Computed values

PBE0 predicts that a neutral Ge-on-Si antisite in GeSiO4 in Cmmm (24-atom cell) has a calculated largest gap near E<sub>F</sub> of 5.778 eV and a calculated E<sub>LUMO</sub> − E<sub>HOMO</sub> of 5.778 eV.
GGA-PBE predicts that HfSnGe<sub>2</sub>O<sub>8</sub> in C2 has a calculated largest gap near E<sub>F</sub> of 2.411 eV and a calculated E<sub>LUMO</sub> − E<sub>HOMO</sub> of 2.411 eV.
In experiments on Si0.5Ge0.5 (alloy, amorphous), the optical gap is 1.43 eV (film, hydrogenated a-Si,Ge:H, about 50 at.% Ge, magnetron sputtered, Tauc plot). HSE06@PBE gives a neutral Ge-on-Si antisite defect in ordered Si<sub>0.5</sub>Ge<sub>0.5</sub> in C2/c (64-site supercell) a calculated largest gap near E<sub>F</sub> of 1.092 eV and a calculated E<sub>LUMO</sub> − E<sub>HOMO</sub> of 1.092 eV.
r²SCAN+rVV10 predicts that InAl<sub>2</sub>P<sub>3</sub> in Imm2 has a calculated largest gap near E<sub>F</sub> of 1.800 eV and a calculated E<sub>LUMO</sub> − E<sub>HOMO</sub> of 1.800 eV.
HSE06+D3(BJ)-ATM gives B substituting for C in Si2CO6 in C2 (25% B) a calculated largest gap near E<sub>F</sub> of 7.181 eV, a calculated E<sub>LUMO</sub> − E<sub>HOMO</sub> of 0.749 eV, a total magnetic moment per cell of 1 μB and a largest local magnetic moment (spin contribution) of 0.229 μB.
HSE03 gives a neutral Sc-on-Y antisite defect in Y<sub>2</sub>ScInN<sub>4</sub> in R-3m (32-site supercell) a calculated largest gap near E<sub>F</sub> of 1.642 eV and a calculated E<sub>LUMO</sub> − E<sub>HOMO</sub> of 1.642 eV.
HSE gives a neutral Li vacancy (13-fold site) in α-LiH2N in I-4 (32-atom cell) a calculated largest gap near E<sub>F</sub> of 2.869 eV, a calculated E<sub>LUMO</sub> − E<sub>HOMO</sub> of 1.255 eV, a total magnetic moment per cell of 1 μB and a largest local magnetic moment (spin contribution) of 0.349 μB.
As measured, C (Fd-3m) has a band gap of 5.33 eV (diamond, 298 K). HSE06@PBE gives cubic diamond (C) a calculated largest gap near E<sub>F</sub> of 5.241 eV and a calculated E<sub>LUMO</sub> − E<sub>HOMO</sub> of 5.241 eV.